{"formula": "hexagonal RbB4N4", "sg": "P-6m2, #187", "xc": "r2SCAN+rVV10", "1550 nm reflectivity contrast between light polarizations [points]": 85}
{"formula": "TlB4N4", "sg": "P2/m", "xc": "r2SCAN+rVV10", "1550 nm reflectivity contrast between light polarizations [points]": 91}